Calculated properties

crystal; symmetry; system; functional; remark; average DOS within approximately ±0.4 eV of the Fermi level [states/eV per atom]
cubic Laves phase ZrV2; -; -; GGA-PBEsol; -; 1.805
GaAl; Pm; Ge substituting for Al (next to 8 Al and 4 Ga), 1 in 16; r²SCAN; doubtful; 0.300